B1 TbTe, +2% biaxial strain in the (110) plane, other dimensions held by LDA (VWN) => average DOS within approximately ±0.2 eV of the Fermi level 7.886 states/eV per atom, mean Fermi speed 0.435 10⁵ m/s, electron spin polarization in an energy window around E_F -94.68 %, maximum atom-resolved spin moment 5.582 μB